Computed values

| Crystal | System | Functional | Remark | Result |
|---|---|---|---|---|
| reaction MoH2(EtCp)2* → MoH2(cyclo[C(CHCH3)CHCHCHCH])(EtCp)* + H* on Mo(110) precovered with 1.7 (EtCp) per nm² | 1.75 nm² cell | RPBE//rev-vdW-DF2 | - | apparent activation energy relative to the gas-phase reactant 0.70 eV; TS energy shift, covered minus clean surface, gas-referenced 2.39 eV |
| reaction SiCl4* → SiCl3* + Cl* on Si-terminated IrSi(011) (axes b < a < c) precovered with 2.5 CH2CHCH2 per nm² | 1.57 nm² cell | RPBE//rev-vdW-DF2 | the barrier may be too high, as the path starts above the reactants' lowest state | apparent activation energy relative to the gas-phase reactant 2.09 eV; TS energy shift, covered minus clean surface, gas-referenced 0.71 eV |
| reaction CH3CH2OH* → CH3CHOH* + H* on Rh(111) precovered with 1.3 hfac per nm² | 1.57 nm² cell, hfac: hexafluoroacetylacetonate | r2SCAN+rVV10//rev-vdW-DF2 | the same calculation in rev-vdW-DF2 missed its lab check on clean surfaces' barriers; any barrier to entering the layer is left out; the slab's lower magnetic state isn't used | apparent activation energy relative to the gas-phase reactant -0.63 eV |
| reaction AlH3(N(CH3)3)* → AlH2(N(CH3)3)* + H* on Al/Ir-terminated IrAl(110) precovered with 15.6 Ir per nm² | 1.02 nm² cell | optB88-vdW//rev-vdW-DF2 | the same calculation in rev-vdW-DF2 missed its lab check on clean surfaces' barriers | apparent activation energy relative to the gas-phase reactant -3.78 eV |